Simulation summary

tetragonal strontium gallium tantalate (Sr2GaTaO6) (space group I4/m, No. 87); harmonic phonons in HSE06 (as a correction to r²SCAN's); HSE06 mean phonon frequency ⟨ω⟩: 319 cm⁻¹; vibrational zero-point energy (ZPE) with the HSE06 hybrid functional: 59.4 meV atom⁻¹; lowest phonon frequency at cell-doubling wavevectors (HSE06, negative if imaginary): 41 cm⁻¹; highest HSE06 phonon frequency: 864 cm⁻¹; O mean force constant ⟨F⟩ from HSE06: 204 N/m; O-projected mean phonon frequency ⟨ω⟩ from HSE06: 418 cm⁻¹
bunsenite (nickel monoxide); harmonic phonons in HSE06 (as a correction to r²SCAN's, with PBEsol+U's Born charges); HSE06 mean phonon frequency ⟨ω⟩: 323 cm⁻¹; vibrational zero-point energy (ZPE) with the HSE06 hybrid functional: 60.2 meV atom⁻¹; lowest phonon frequency at cell-doubling wavevectors (HSE06, negative if imaginary): 183 cm⁻¹; highest HSE06 phonon frequency: 573 cm⁻¹; HSE06 rms displacement of O along one axis at 0 K: 0.0525 angstrom; O mean force constant ⟨F⟩ from HSE06: 170 N/m
rhombohedral MgZr(BO3)2 (space group R-3, No. 148); harmonic phonons in HSE06 (as a correction to r²SCAN's); HSE06 mean phonon frequency ⟨ω⟩: 541 cm⁻¹; vibrational zero-point energy (ZPE) with the HSE06 hybrid functional: 100.6 meV atom⁻¹; lowest phonon frequency at cell-doubling wavevectors (HSE06, negative if imaginary): 101 cm⁻¹; maximum phonon frequency (HSE06): 1416 cm⁻¹
orthorhombic Sr2Ge (space group Pnma); harmonic phonons in HSE06 (as a correction to r²SCAN's); HSE06 mean phonon frequency ⟨ω⟩: 102 cm⁻¹; vibrational zero-point energy (ZPE) with the HSE06 hybrid functional: 18.9 meV atom⁻¹; lowest phonon frequency at cell-doubling wavevectors (HSE06, negative if imaginary): 32 cm⁻¹; highest HSE06 phonon frequency: 168 cm⁻¹; HSE06 rms displacement of Ge along one axis at 0 K: 0.0491 angstrom; Ge mean force constant ⟨F⟩ from HSE06: 58 N/m
antifluorite lithium selenide; harmonic phonons in HSE06 (as a correction to r²SCAN's); HSE06 mean phonon frequency ⟨ω⟩: 251 cm⁻¹; vibrational zero-point energy (ZPE) with the HSE06 hybrid functional: 46.6 meV atom⁻¹; lowest HSE06 vibrational wavenumber among modes doubling the primitive unit cell (imaginary modes listed as negative): 86.1 cm⁻¹; highest HSE06 phonon frequency: 465 cm⁻¹
triclinic calcium pyrovanadate (Ca2V2O7) (space group P-1, No. 2); harmonic phonons in HSE06 (as a correction to r²SCAN's); HSE06 mean phonon frequency ⟨ω⟩: 389 cm⁻¹; vibrational zero-point energy (ZPE) with the HSE06 hybrid functional: 72.3 meV atom⁻¹; lowest phonon frequency at cell-doubling wavevectors (HSE06, negative if imaginary): 61 cm⁻¹; highest HSE06 phonon frequency: 1013 cm⁻¹; HSE06 rms displacement of O along one axis at 0 K: 0.0611 angstrom; O mean force constant ⟨F⟩ from HSE06: 249 N/m
trigonal Ca4Nb2O9 (space group P-3c1, No. 165); harmonic phonons in HSE06 (as a correction to r²SCAN's); HSE06 mean phonon frequency ⟨ω⟩: 347 cm⁻¹; vibrational zero-point energy (ZPE) with the HSE06 hybrid functional: 64.6 meV atom⁻¹; lowest phonon frequency at cell-doubling wavevectors (HSE06, negative if imaginary): 38 cm⁻¹; highest HSE06 phonon frequency: 781 cm⁻¹; HSE06 rms displacement of O along one axis at 0 K: 0.0568 angstrom; O mean force constant ⟨F⟩ from HSE06: 195 N/m
tetragonal ordered InAs0.5P0.5 (space group P-4m2, No. 115); harmonic phonons in HSE06 (as a correction to r²SCAN's); HSE06 mean phonon frequency ⟨ω⟩: 177 cm⁻¹; vibrational zero-point energy (ZPE) with the HSE06 hybrid functional: 32.9 meV atom⁻¹; lowest HSE06 vibrational wavenumber among modes doubling the primitive unit cell (imaginary modes listed as negative): 48.5 cm⁻¹; highest HSE06 phonon frequency: 328 cm⁻¹